| Formula | Symmetry | Theory | Magnetic moment [μB/atom] |
|---|---|---|---|
| rhombohedral LuY(BO3)2 | R-3, #148 | PBE | 0.0 |
| cubic intermetallic V6BeSn | Pm-3, #200 | PBE | 0.3 |
| trigonal niobium lead selenide NbPb7Se2 | P3m1, #156 | r2SCAN | 0.0 |
| AgCuV2Se4 | I-4 | r2SCAN+rVV10 | 0.5 |
| CoGaAl2 | P42/mnm | PBE | 0.0 |
| cubic CoSeS | P213, #198 | PBE | 0.3 |
| triclinic rubidium manganese oxide Rb3MnO3 | P-1, #2 | r2SCAN | 0.0 |
| TlZnF3 | Pm-3m | HSE06 | 0.0 |
| trigonal CoGe3Se8 | P-3m1, #164 | r2SCAN+rVV10 | 0.0 |
| NaNbSe2 | P63/mmc | HSE06+D3 | 0.0 |
| orthorhombic IrPSe | Pca21, #29 | r2SCAN | 0.0 |
| monoclinic magnesium nickel oxide Mg2Ni3O8 | C2/m, #12 | r2SCAN+U | 0.0 |